Calculated properties

Task: estimate the PBEsol on HSE06 geometries result for Hf on Al's site next to Mg on Al's site in wurtzite AlN (space group P63mc) (charge +1, spin 1/2, about Cs symmetry, nucleus: Al with 4 N at 1.87 to 1.91 Å, 1.91 Å from the atom with the most spin) (remark: the isotropic part lacks core polarization).
Answer: isotropic hyperfine parameter a for ²⁷Al -16.0 MHz and axial part b of the aluminum-27 hyperfine interaction (A∥ = A_iso + 2b) 0.59 MHz

Q: What does ωB97M-V//r2SCAN+rVV10 give for the ligand transfer F* + Zn(C2H5)2 → C2H5* + ZnF(C2H5), which hands C2H5 to a top Al atom (originally bonded to 2 O and 2 F) on amorphous Al2O3 (7.2 F nm⁻²) (cell area 1.11 nm²) (remark: r2SCAN+rVV10 missed its lab check on barriers; a more strongly bound state lies off this path; one patch of a glass that a learned potential made; the surface is metastable, as it has a lower form)?
A: The effective activation energy E_a,eff (largest uphill climb from any state to a later one, desorption included) is 1.46 eV.

Q: What does TASK give for an As vacancy close to the interface between Al2O3 and the As-terminated In0.5Ga0.5As(001) surface (site 9.7 Å inside In0.5Ga0.5As from interface 1, where the upper (001) face of In0.5Ga0.5As, terminated by As, meets Al2O3, with 2 Ga and 2 In nearest neighbours) (remark: one site in one model; the defect moves or rebonds away from this site; not converged with the cell's size; the same calculation in HSE06 missed its lab check)?
A: The defect effective U parameter centered on charge state -2 is -0.23 eV.

Q: What does harmonic transition-state theory on RPBE//rev-vdW-DF2 give for the reaction Si2H6* + Cl* → SiH3SiH2* + HCl* on Si-terminated PtSi(011) (axes b < a < c) precovered with 6.3 Cl per nm² (A = 1.58 nm²) (remark: the barrier may be too high, as the path starts above the reactants' lowest state; the surface itself rearranges; the layer rearranges into a higher form than its reference, and a lower one may exist)?
A: The log10 of the reverse rate constant in s⁻¹ at 300 °C, per site at unit coverages is -2.4.

Task: estimate the harmonic transition-state theory on rev-vdW-DF2 result for the reaction Rh(acac)(cod)* → Rh(cyclo[CCH2CH2CHCHCH2CH2CH])(acac)* + H* on Rh(211) precovered with 5.6 CH3 per nm² (1.78 nm² cell, acac: acetylacetonate, cod: 1,5-cyclooctadiene) (remark: this method missed its lab check on clean surfaces' barriers; may be too fast, as any rise to the separated fragments isn't counted).
Answer: log10 k_fwd (s⁻¹) at 200 °C 9.3, log10 k_fwd (s⁻¹) at 300 °C 9.9, log10 k_fwd (s⁻¹) at 400 °C 10.3 and decadic logarithm of the reactive sticking coefficient at 300 °C in the absence of blocking by the layer -1.3

Q: What does r²SCAN give for Cd migration by the interstitial mechanism in TaB2 (space group P6/mmm) (remark: not checked against measurements; the ideal crystal is unstable in this method)?
A: The in-plane migration barrier, (001) plane is 2.75 eV, the upper bound on the 3D migration barrier is 4.86 eV, the solution energy at the highest saddle point, relative to bulk Cd is 14.17 eV, the ΔE (true interstitial − most stable form, on a host atom's site) is 2.36 eV and the diffusion barrier between interstitial sites, excluding paths that rest on a host atom's site is 2.55 eV.

Task: estimate the binary-encounter-Bethe (BEB) theory on G0W0 levels//ωB97X-D3(BJ) result for gaseous ZnMe(NHtBu) (name: (tert-butylamido)(methyl)zinc) (remark: this method missed its lab check).
Answer: σ_max (total electron-impact ionization) 20.4 Å²

Task: estimate the r2SCAN molecular dynamics result for the recoil ejection of MoO from the surface of monolayer of MoS2, then modified (S replaced by 2 O: 8.6 per nm²) (collective outward surface-normal recoil of 11.96 eV on MoO with its co-shared ligands, 3 Mo-S, 3 Mo-O and 1 O-Mo substrate bonds, Mo 3.35 Å below the highest atom, 1.40 nm² cell, 0 K, one trajectory, ejecta = kicked atoms and ligands that came along, less those that separated).
Answer: drag-back force on the escaping fragment at 125.77 fs 0.47 eV/Å, drag-back force on the escaping fragment at 167.59 fs -0.07 eV/Å and drag-back force on the escaping fragment at 221.59 fs 0.42 eV/Å

Task: estimate the transition-state theory on rev-vdW-DF2//r2SCAN+rVV10 result for the etch step NF3(g) → F (on 1 Ti) + F (on 2 Ti) + NF (on 1 O), which frees NOF, with the surface's Ti-O and Ti-O parted (NF3 breaking its N-F bond) on bare anatase TiO2 (101) slab (cell area 1.16 nm²) (remark: not checked against measurements).
Answer: log10 of the rate of passing over the activation barrier in s⁻¹ per available site, gas reactant at 1 Torr, 25 °C -3.1, log10 of the rate of passing over the activation barrier in s⁻¹ per available site, gas reactant at 1 Torr, 250 °C -1.0, log10 of the rate of passing over the activation barrier in s⁻¹ per available site, gas reactant at 1 Torr, 600 °C 0.2, log10 of the rate coefficient in s⁻¹ for crossing the activation barrier from the adsorbed state, 25 °C 3.9, log10 of the rate coefficient in s⁻¹ for crossing the activation barrier from the adsorbed state, 250 °C 7.5 and log10 of the rate coefficient in s⁻¹ for crossing the activation barrier from the adsorbed state, 600 °C 9.5

Task: estimate the binary-encounter-Bethe (BEB) theory on Hartree-Fock orbitals with an ωB97M-V threshold result for gaseous SnEt4 (name: tetraethyltin) (remark: this method missed its lab check).
Answer: σ_max (total electron-impact ionization) 27.1 Å²

Q: What does DD-r2SCAN give for Tc on Si's site in β-Si3N4 (space group P63/m) (net spin 2 μB at charge -5 and 1 μB at charge -6) (remark: an unsure charge correction; such values missed their lab check)?
A: The Franck–Condon energy E_FC in final charge state -5, from the ground-state geometry of initial charge state -6 is 0.79 eV, the Huang–Rhys factor in charge state -5, starting from the geometry of charge state -6 is 13, the effective phonon energy ħΩ in charge state -5, along the -5/-6 configuration coordinate is 53 meV, the Franck–Condon energy E_FC in final charge state -6, from the ground-state geometry of initial charge state -5 is 0.81 eV, the Huang–Rhys factor in charge state -6, starting from the geometry of charge state -5 is 13 and the effective phonon energy ħΩ in charge state -6, along the -5/-6 configuration coordinate is 54 meV.

Task: estimate the LC-ωPBE-D3(BJ)/SMD//B3LYP-D4 result for HF-induced Ge–N bond rupture in the oxidized germanium nitride surface model GeF3-NH2 under aqueous conditions (associative alternative to the lowest reaction path identified, at 1 M etchant with 3 more explicit waters) (remark: this method missed its lab check).
Answer: overall free-energy barrier ΔG‡ (25 °C, largest climb from the reactants or any earlier minimum) 95.3 kJ/mol

Q: What does PBEsol on r2SCAN geometries give for interstitial Ag in amorphous Pd80Si20 (relaxation started from the biggest holes in the network, averaged over sites) (remark: not checked against measurements; a learned potential made the glass)?
A: The formation energy in the Ag-rich limit (bulk Ag reference) is 0.75 eV and the dissolution energy at the saddle point of the lowest-barrier hop, relative to bulk Ag is 1.75 eV.

Q: What does transition-state theory on rev-vdW-DF2 with r2SCAN+rVV10's prefactor give for Mn/ML-WSe2 (single adatom) at 3% biaxial tension (remark: the same calculation in r2SCAN+rVV10 missed its lab check on barriers; a closer site of lower spin may have been missed)?
A: The k_hop per path along the easiest direction (T = 25 °C) is 1.3e+10 s⁻¹, the k_hop per path along the easiest direction (T = 100 °C) is 4e+10 s⁻¹ and the k_hop per path along the easiest direction (T = 250 °C) is 1.5e+11 s⁻¹.

Q: What does transition-state theory with Eckart tunneling on ωB97M-V//ωB97X-D3(BJ) give for the gas-phase reaction HfCl4 + CH3SH → Hf(CH3S)Cl3 + HCl (remark: this method missed its lab check on rates)?
A: The base-10 logarithm of the limiting high-pressure rate constant k_∞ in cm³ molecule⁻¹ s⁻¹ at 100 °C is -22.9, the base-10 logarithm of the limiting high-pressure rate constant k_∞ in cm³ molecule⁻¹ s⁻¹ at 200 °C is -21.0, the base-10 logarithm of the limiting high-pressure rate constant k_∞ in cm³ molecule⁻¹ s⁻¹ at 300 °C is -19.7 and the base-10 logarithm of the limiting high-pressure rate constant k_∞ in cm³ molecule⁻¹ s⁻¹ at 400 °C is -18.8.

Task: estimate the DD-r2SCAN result for a substitutional sulfur atom (SC) in C (carbon) (space group Fd-3m) (total magnetization (μB): 0 for q = 0, 1 for q = -1) (remark: a lower electronic state was found; such barriers missed their lab check, and real ones can be far lower).
Answer: Marcus-theory energy barrier to electron capture, initial charge 0 0.00 eV

Task: estimate the r2SCAN on r2SCAN+rVV10 geometries result for a C atom (in CH3S; bonded to 3 H and S) of reacted MeSH (split into CH3S (on Zr) and H (on O)) on bare monoclinic ZrO2(-111) (coverage 0.75 per nm²) (remark: other products may be lower).
Answer: Bader effective charge of carbon in the ground state -0.19 e, final-state partial charge on C from Bader analysis, including the charge of the core hole -1.16 e and Bader electrons gained by the adsorbate upon core-hole creation (overestimates the charge transfer) 0.24

Task: estimate the optB86b-vdW on r2SCAN geometries result for Ru on Al's site in ScAl (space group Pm-3m) (rich limits set by the pure elements or spontaneous vacancies, ignoring other compounds) (remark: not checked against measurements).
Answer: Ru impurity formation energy in the Sc-rich limit, referenced to bulk Ru -1.56 eV and Ru impurity formation energy in the Al-rich limit, referenced to bulk Ru -0.61 eV

Q: What does transition-state theory on HSE06-D3(BJ)//r2SCAN+rVV10 with a ωB97M-V cluster correction give for the etch step (*O)SiF3 + HCl(g) + H2O(g) → *OH + H2O(g) + SiClF3(g) (HCl breaking the last Si-O back bond, with H2O as the proton's relay; once the site has reacted with 1 HF) on α-quartz SiO2(0001) with 9.7 geminal silanols per nm² (1.44 nm² cell) (remark: r2SCAN+rVV10 missed its lab check on barriers; a proton is already shared or passed in the adsorbed state; the products lie above the transition state)?
A: The log₁₀[k(25 °C)/s⁻¹] for reaction from the adsorbed complex is -12.0 and the log₁₀[k(250 °C)/s⁻¹] for reaction from the adsorbed complex is -1.8.

Q: What does binary-encounter-Bethe (BEB) theory on G0W0 levels//ωB97X-D3(BJ) give for gaseous CBrI3 (name: bromotriiodomethane) (remark: not checked against measurements)?
A: The total electron impact ionisation cross-section at 10 eV is 0.330 Å², the total electron impact ionisation cross-section at 12 eV is 2.72 Å², the total electron impact ionisation cross-section at 15 eV is 6.89 Å², the total electron impact ionisation cross-section at 20 eV is 12.6 Å², the total electron impact ionisation cross-section at 30 eV is 19.1 Å² and the total electron impact ionisation cross-section at 50 eV is 22.8 Å².

Task: estimate the r²SCAN result for interstitial Os in Ti2AlN (space group P63/mmc).
Answer: μ(Os) 0 μB, defect relaxation volume 12.2 Å3, minimum Os-Al distance 2.30 Å and minimum Os-Ti distance 2.58 Å

Task: estimate the collision-limit rate theory on ωB97M-V//ωB97X-D3(BJ) result for the protolytic ligand substitution of YCl3(g) with HN(CH3)2(g) that produces Y(N(CH3)2)Cl2(g) and releases HCl(g) (remark: this method missed its lab check on rates; no saddle was found, and the real rate may be far lower; the pair may be trapped as a complex).
Answer: upper bound on log10(reaction probability per collision) at 100 °C (high-pressure limit) -15.9, upper bound on log10(reaction probability per collision) at 200 °C (high-pressure limit) -12.7, upper bound on log10(reaction probability per collision) at 300 °C (high-pressure limit) -10.6 and upper bound on log10(reaction probability per collision) at 400 °C (high-pressure limit) -9.2

Task: estimate the HSE result for a zirconium–yttrium defect pair (ZrHf–YHf) in monoclinic hafnium(IV) oxide (charge +1, spin 1, about C1 symmetry, nucleus: O with 2 Hf at 2.15 to 2.17 Å and 1 Y at 2.37 Å, with the most spin).
Answer: ¹⁷O isotropic hyperfine coupling constant -22.2 MHz, anisotropic ¹⁷O hyperfine coupling constant b (A∥ = a + 2b) -60.1 MHz, e²qQ/h for ¹⁷O -14.3 MHz, asymmetry of the EFG tensor 0.30, atomic spin population (Voronoi partitioning) 0.804 electrons and s-projected spin magnetization within the atom's PAW sphere 0.011 electrons

Task: estimate the HSE06-D3(BJ)//r2SCAN+rVV10 result for the etch step (*Si)2(*SiCl)SiCl → the surface without it + SiCl2(g) (SiCl2 leaving, with its neighbour's Cl; doped with As; As in place of a subsurface Si, two bonds from the site) on (2×1) Si(100) with one chlorine atom chemisorbed on each atom of the surface dimers (in-plane cell area of 1.18 nm²) (remark: a state is metallic, and so sensitive to the k-mesh; its electronic state is in doubt; its k-points omit Γ, so the gap may be too wide).
Answer: computed thin-slab bandgap (before the etch step, surface states included) 0.00 eV

Task: estimate the r2SCAN+rVV10 on rescaled rev-vdW-DF2 geometries result for substitutional Pd at the Ti site 4.0 Å below the Al-terminated Al3Ti(110) surface (remark: the same calculation in rev-vdW-DF2 missed its lab check on pure metals).
Answer: energy to replace one titanium atom with palladium using the elemental solids as reservoirs 0.04 eV

Task: estimate the r2SCAN+rVV10 result for the reaction Cu* + TMEDA(g) → Cu(TMEDA)* (TMEDA = tetramethylethylenediamine) at a top Cu atom (originally bonded to 3 Br) on (110) CuBr (cell area 1.78 nm²) (remark: not checked against measurements; the whole slab distorted, so it may not be the real surface).
Answer: energy of reaction for ligand uptake -1.42 eV

Q: What does DD-RSH-CAM give for Se on As's site in CuAu-ordered GaAlAs2 (space group P-4m2) (an ordered alloy) (remark: this method missed its lab check)?
A: The q_min (lowest stable charge state) is 0.00 e.

Task: estimate the r²SCAN result for an O atom (bonded to 2 Ga and 1 Zn; 3.82 Å from the defect) at an O vacancy holding two H (charge 0; as two H on metals; the missing O was bonded to 2 Ga and 1 Zn; nearest metals Ga at 1.7 Å, Ga at 1.9 Å, Zn at 2.0 Å, Zn at 3.0 Å and Ga at 3.1 Å) in amorphous gallium-zinc oxide (2:1 Ga:Zn) (remark: not checked against measurements; a learned potential made the glass; with the core hole its sign may differ).
Answer: ΔE_B(O 1s, initial state) with respect to the pristine-film O average 0.01 eV and initial-state ΔBE(O 1s) vs. the same atom without the defect 0.04 eV

Task: estimate the ωB97M-V/SMD//B3LYP-D4 result for Si-O scission by H3PO4(aq) in Si(OH)3-OHf(OH)3 (Hf silicate cluster) (with 3 extra explicit water molecules and 1 M etchant, via an associative route) (remark: this method missed its lab check; the metal has fewer neighbors than in many solids, so may react far more easily than its film; the metal may hold too few waters; forms with a further bridge, which can be much lower, were left out).
Answer: overall free-energy barrier ΔG‡ (25 °C, largest climb from the reactants or any earlier minimum) 73.9 kJ/mol and common logarithm of the transition-state theory (TST) rate per bond per second in 1 molar etchant at 25 °C -0.1

Q: What does harmonic transition-state theory on optB88-vdW//rev-vdW-DF2 give for Al–I bond scission in adsorbed Al(N(CH3)2)I on Al-terminated D023-ZrAl3(110), giving Al(N(CH3)2)* + I* (remark: the same calculation in rev-vdW-DF2 missed its lab check on barriers)?
A: The log10 k_fwd (s⁻¹) at 200 °C is 8.2, the log10 k_fwd (s⁻¹) at 300 °C is 8.9, the log10 k_fwd (s⁻¹) at 400 °C is 9.5 and the log10 of the reverse rate constant in s⁻¹ at 300 °C, per site at unit coverages is 12.0.

Task: estimate the ωB97M-V/SMD//B3LYP-D4 result for the second transition state in the aqueous oxidation of the Si-Si bond of Si(OH)3-SiH2OH (a cluster model of silicon) by H2O2 (3 further explicit waters, etchant at 1 mol/L, multistep oxidation; at this point: H transfer).
Answer: Wiberg bond order between the central Si and the leaving Si 0.81, IAO charge on the central Si atom 1.50 e and intrinsic atomic orbital (IAO) charge of the departing silicon 0.73 e

Q: What does r2SCAN+rVV10 give for the reaction Ga-O + HF → Ga-F + H-O of one molecule with one Ga-O bond in Ga2O3 in the amorphous state (product structure, from one representative bond of length 1.84 Å between the attacked Ga (bound to 5 O) and the departing O (bound to 3 Ga, at 99° and 129° to the bond)) (remark: a learned potential made the glass; other bonds change too; the attacked bond doesn't fully break)?
A: The Bader effective charge of the Ga being attacked is 2.00 e, the partial charge (Bader) on the leaving O is -1.28 e, the Bader charge on the F atom of the molecule is -0.77 e and the AIM charge on the hydrogen atom being transferred is 0.62 e.